DFT results

We ran r²SCAN+rVV10 on the reaction N-Ti(NH2)(NMe2)2* + NH3 → N-Ti(NH2)2(NMe2)* + HNMe2 (co-reactant's ligand exchange; following N-H* + Ti(NMe2)4 → N-Ti(NMe2)3* + HNMe2 and then N-Ti(NMe2)3* + NH3 → N-Ti(NH2)(NMe2)2* + HNMe2; the grafted Ti is bonded to one NH of the surface) on (0001) face of β-Si3N4 bearing 6.0 NH2 and 6.0 NH per 100 Å² (lateral cell size 1.50 nm²) and found that its saddle-point distance R(H···N) of the bond formed in the reaction is 1.26 Å, its saddle-point distance R(Ti···N) of the bond formed in the reaction is 2.24 Å, its saddle-point distance R(N···H) of the bond broken in the reaction is 1.31 Å, its saddle-point distance R(Ti···N) of the bond broken in the reaction is 2.15 Å and its TS imaginary frequency (lower bound) is 1117 cm-1.